Computed values

RPBE-D3//r2SCAN+rVV10 predicts that the NO/m-HfO₂(1̄11) adsorption system, fluorinated surface with 18.3 fluorine atoms/nm² (coverage 0.76 per nm², intact) (remark: not checked against measurements; the surface is metastable, as it has a lower form) has an adsorption energy (negative if bound) of -0.15 eV.
RPBE//rev-vdW-DF2 gives SiH₂I₂(ads) on the mixed Mo–Si termination of tetragonal MoSi₂(110) (remark: the same calculation in rev-vdW-DF2 missed its lab check) an adsorption energy (negative if bound) of -1.42 eV and a formation energy (against HI(g), SiH4(g) and H2(g)) of -2.65 eV.
rev-vdW-DF2 predicts that N2H4 adsorbed on Ru(10-11) (remark: this method missed its lab check) has an adsorption energy (negative if bound) of -1.83 eV and a formation energy (against NH3(g) and H2(g)) of 0.06 eV.
HSE06-D3//r2SCAN+rVV10 gives clean GaN(101̄0) with adsorbed O₂ (coverage 1.01 per nm², intact) (remark: not checked against measurements) an adsorption energy (negative if bound) of -0.65 eV.